Computed values

| formula | symmetry | case | theory | remark | result |
|---|---|---|---|---|---|
| orthorhombic BaCdS2 | No. 62 | neutral Cd-site vacancy, periodic cell with 32 atoms | PBEsol | doubtful | net μ_spin per cell 0.426 μ_B; maximum site-projected spin moment 0.064 μ_B |
| thortveitite-type scandium digermanate | No. 12 | Ag-on-Ge substitution, substitution level 1/6 | PBEsol | - | net μ_spin per cell 1 μ_B; maximum site-projected spin moment 0.428 μ_B |
| monoclinic Rb2S4SnTh | No. 10 | Sr-on-Rb substitution (site 2 of 2), substitution level 1/8 | r2SCAN+rVV10 | doubtful | net μ_spin per cell 0.333 μ_B; maximum site-projected spin moment 0.044 μ_B |
| In5As3S3 | Pm | Cd substituting for In (next to 4 As), 1 in 15 | r2SCAN+D3(BJ) | doubtful: the moment doesn't fit the electron count, so bands are partly filled on this k-mesh | net μ_spin per cell 0.505 μ_B; maximum site-projected spin moment 0.068 μ_B |
| monoclinic Si15Sn | No. 8 | neutral Si-site vacancy (site 11 of 15), periodic cell with 48 atoms | SCAN0 | doubtful | net μ_spin per cell 0.500 μ_B; maximum site-projected spin moment 0.180 μ_B |
| Zr6CrN7 | R-3m | neutral Zr vacancy (site 2 of 3), 42-atom cell | HSE06 | doubtful | net μ_spin per cell 7.112 μ_B |
| ST12 germanium | - | substitutional Cr impurity (site 1 of 2), substitution level 1/48 | PBEsol | - | net μ_spin per cell 2 μ_B; maximum site-projected spin moment 2.569 μ_B |
| rhombohedral Al7AsP3Sb3 | No. 160 | S-on-P substitution (site 2 of 3), substitution level 1/9 | r2SCAN50 | doubtful | net μ_spin per cell 1 μ_B |
| KNa2PO3S | Cm | neutral P vacancy, 32-atom cell | r2SCAN | - | net μ_spin per cell 1 μ_B; maximum site-projected spin moment 0.030 μ_B |
| trigonal Al6AsIn2Sb7 | No. 156 | neutral Sb-site vacancy (site 5 of 7), periodic cell with 48 atoms | N12-SX | doubtful | net μ_spin per cell 1 μ_B; maximum site-projected spin moment 0.073 μ_B |
| chalcopyrite copper indium disulfide | - | Rh-on-Cu substitution, substitution level 1/8 | r2SCAN+D3(BJ) | - | net μ_spin per cell 2.074 μ_B; maximum site-projected spin moment 1.219 μ_B |
| cubic AsNaSr | No. 216 | neutral Na-site vacancy, periodic cell with 24 atoms | PBEsol | - | net μ_spin per cell 1 μ_B; maximum site-projected spin moment 0.144 μ_B |
| monoclinic Al3As4Ga | No. 8 | neutral Al antisite on the As site (site 1 of 8), periodic cell with 32 atoms | r2SCAN | doubtful | net μ_spin per cell 0.222 μ_B; maximum site-projected spin moment 0.032 μ_B |
| orthorhombic AuBr3Rb4 | No. 65 | neutral Rb-site vacancy (next to 1 Au and 5 Br), periodic cell with 32 atoms | r2SCAN | - | net μ_spin per cell 1 μ_B; maximum site-projected spin moment 0.311 μ_B |
| orthorhombic GaMg2N4P | No. 31 | Hg-on-Ga substitution, substitution level 1/4 | TASK | - | net μ_spin per cell 0.997 μ_B; maximum site-projected spin moment 0.307 μ_B |
| triclinic Cu3Nb2O8 | No. 2 | Ba-on-Nb substitution, substitution level 1/4 | r2SCAN+D3(BJ) | not the ground state | net μ_spin per cell 3 μ_B; maximum site-projected spin moment 0.712 μ_B |
| Br2CoO3Sb2 | - | Cl-on-O substitution (site 2 of 2) in a sheet, substitution level 1/12 | BEEF-vdW | not the ground state | net μ_spin per cell 11 μ_B; maximum site-projected spin moment 2.481 μ_B |
| rhombohedral AlCoPtTi | No. 160 | Ni-on-Pt substitution, substitution level 1/8 | PBEsol | - | net μ_spin per cell 0.006 μ_B; maximum site-projected spin moment 1.253 μ_B |
| trigonal Pb6S5Te | No. 164 | Bi-on-S substitution (site 2 of 3), substitution level 1/15 | PBEsol0 | doubtful | net μ_spin per cell 0.500 μ_B; maximum site-projected spin moment 0.062 μ_B |
| Rb2PuCl6 | P-3m1 | Bi substituting for Pu, 16.7% Bi | PBEsol+U | doubtful: the moment doesn't fit the electron count, so bands are partly filled on this k-mesh | net μ_spin per cell 20.47 μ_B; maximum site-projected spin moment 3.991 μ_B |
| Y4AlSiNO8 | P21/c | C substituting for N, 1 in 4 | PBEsol | - | net μ_spin per cell 1 μ_B; maximum site-projected spin moment 0.397 μ_B |
| In8BiAs9 | R3m | far pair | LDA | doubtful | net μ_spin per cell 0.001 μ_B |
| monoclinic Cd2HgMgS4 | No. 6 | neutral Hg-site vacancy, periodic cell with 32 atoms | SOGGA | doubtful: the moment doesn't fit the electron count, so bands are partly filled on this k-mesh | net μ_spin per cell 1.674 μ_B; maximum site-projected spin moment 0.168 μ_B |
| monoclinic SSeZr | No. 6 | Ta-on-Zr substitution (next to 4 S and 2 Se), substitution level 1/8 | r2SCAN+D3(BJ) | doubtful | net μ_spin per cell 0.997 μ_B; maximum site-projected spin moment 0.355 μ_B |